1. Au2Cu (P-62m), (10-10) surface, 6.5 Å film: HSE06 theoretical band gap 0.00 eV
2. Cu3Ag4(100) surface (I4mm, no. 107), 4.2 Å thick layer: r²SCAN theoretical band gap 0.00 eV
3. WPdNi2Ge2 (P4mm), neutral B interstitial, 24-atom cell: r²SCAN density of states within about 0.4 eV of the Fermi level 0.606 states/eV per atom
4. Cd3LiCsO4 (Cm, no. 8), neutral Cd vacancy (site 1 of 3), 27 atoms per supercell: LDA net spin moment of the cell 2 μB, largest spin moment on one atom 0.616 μB